compound & symmetry & method & result \\
\hline
Eu1 Ni1 O1 Se1 & P4/nmm & DFT (r2SCAN) & on-site magnetic moment m_Eu 6.17 Bohr magnetons; on-site magnetic moment m_Ni -1.07 Bohr magnetons; on-site magnetic moment m_O -0.11 Bohr magnetons; on-site magnetic moment m_Se -0.19 Bohr magnetons \\
Br8 Pu1 Tl3 & C222 & r²SCAN+rVV10 & on-site magnetic moment m_Pu 4.13 Bohr magnetons \\
C18H32Cl2CoN12O4 & P-1 & r²SCAN+rVV10 & on-site magnetic moment m_Co 2.59 Bohr magnetons \\
CsKPaBr6 & P-31c & r²SCAN+rVV10 & on-site magnetic moment m_Pa 0.97 Bohr magnetons \\
Bi1 Ta1 Ti4 & P-1 & DFT (r2SCAN) & on-site magnetic moment m_Ta -0.13 Bohr magnetons; on-site magnetic moment m_Bi -0.04 Bohr magnetons \\
Cu1 Li1 Np1 O4 & Imma & r²SCAN+U & on-site magnetic moment m_Cu -0.07 Bohr magnetons; on-site magnetic moment m_Np 0.95 Bohr magnetons \\
Ni1 Pt2 Zn1 & I4/mmm & DFT (r2SCAN) & on-site magnetic moment m_Ni 1.04 Bohr magnetons; on-site magnetic moment m_Pt 0.20 Bohr magnetons \\
Cs2 Cu1 F12 Ni3 & R-3m & r²SCAN+U & on-site magnetic moment m_Cu -1.17 Bohr magnetons; on-site magnetic moment m_Ni 1.50 Bohr magnetons \\